DFT results

## In2SeS, neutral sulfur-on-selenium antisite defect in a sheet, calculated in a cell of 36 atoms
PBE+D3 results
remark: doubtful
EA: 4.50 eV

## orthorhombic indium(II) selenide (InSe) (Pnnm, no. 58), lead-on-indium substitution, site fraction 1/16
RPBE results
remark: doubtful: it includes the strain energy of another functional's geometry
substitutional energy: 0.64 eV

## B20 cobalt monogermanide (P213, no. 198), ruthenium-on-cobalt substitution, site fraction 1/16
DFT (PBE) results
remark: doubtful
total magnetic moment per cell: 0.167 μB
maximum local spin moment: 0.029 μB

## orthorhombic In2TeS (Pmn21, no. 31)
SevenNet-0 (machine-learned potential) results
E_f: -0.39 eV per atom

## cubic Al3Rh (Pm-3m, no. 221), (111) facet, d_slab = 6.7 Å
DFT (PBEsol) results
average nearest-neighbor distance ⟨dNN⟩: 2.656 angstrom
film thickness measured between the outermost atomic centers: 4.654 angstrom
separation of the closest pair of atoms: 2.604 angstrom

## marcasite-type nickel diantimonide, neutral antimony interstitial, 24-site supercell, μ_Ni at the Ni-rich limit
DFT (PBEsol) results
formation energy E_f: 2.90 eV

## orthorhombic AlGa2SbAs2 (Imm2, no. 44), (010) facet, d_slab = 12.5 Å
DFT (PBE) results
EA: 4.07 eV

## tetragonal Tl2Pt (I4/mcm, no. 140)
r²SCAN+SOC results
density of states N(E) averaged over approximately EF ± 0.4 eV: 0.406 states/eV per atom